First-principles data

We ran r2SCAN on CaVSeO6 (P-31c) and found that its average Bader charge of Ca is 1.69 e, its average Bader charge of V is 2.21 e, its average Bader charge of Se is 2.88 e and its average Bader charge of O is -1.13 e.

We ran r2SCAN+rVV10 on trigonal RbTlZrBr6 (rubidium thallium zirconium bromide) (P-31c, No. 163) and found that its average Bader charge of Rb is 0.86 e, its average Bader charge of Tl is 0.72 e, its average Bader charge of Zr is 2.28 e and its average Bader charge of Br is -0.65 e.

We ran r2SCAN on Mg2GaSn (P4/mmm) and found that its average Bader charge of Mg is 1.50 e, its average Bader charge of Ga is -1.20 e and its average Bader charge of Sn is -1.79 e.

We ran r2SCAN on trigonal GaV3CN (P-3m1, No. 164) and found that its average Bader charge of V is 1.35 e, its average Bader charge of Ga is -0.64 e, its average Bader charge of C is -1.70 e and its average Bader charge of N is -1.71 e.